Calculated properties

B3LYP gives Fe_Ga in ordered Ga₀.₅Al₀.₅P₀.₅As₀.₅ (space group R3m, rhombohedral) (1 out of 7) a theoretical largest energy gap near the Fermi level of 1.933 eV, a theoretical E_LUMO − E_HOMO of 1.933 eV, a total spin magnetic moment of the cell of 5 μB and a maximum local spin moment of 3.516 μB.
revPBE predicts that Mg₂PdZn (space group P4/mmm, tetragonal) (remark: doubtful) has an average Fermi velocity of 9.752 10⁵ m/s.